r2SCAN's bands and phonons, by Fröhlich's formula predicts that MgAl2O4 spinel [Fd-3m] has a Fröhlich polaron coupling constant for the carrier type with stronger coupling, using phonons from r2SCAN of 7.2.